* Ta4Ti2SnPb (C2): BEEF-vdW (remark: doubtful: it includes the strain energy of another functional's geometry) Ti6SnPb–Ta6SnPb mixing energy (F4132 endmembers as reference) 14.85 meV atom⁻¹
* Ta11TiSn2Pb2 (C2): DFT-HSE06 (remark: doubtful: it includes the strain energy of another functional's geometry) Ti6SnPb–Ta6SnPb mixing energy (F4132 endmembers as reference) 3.911 meV atom⁻¹